Experimentally, unstrained Si3N4 (γ, spinel, Fd-3m) has a band gap of 5.05 eV. PBE0@PBE predicts that willemite-II Si3N4 (+2% (001) biaxial strain, out-of-plane dimension fixed) has a computed minimum direct energy gap of 6.262 eV.

DFT (PBE) gives KO4Br in I41/a a harmonic average of the effective mass of holes over crystal directions of 6.401 m0.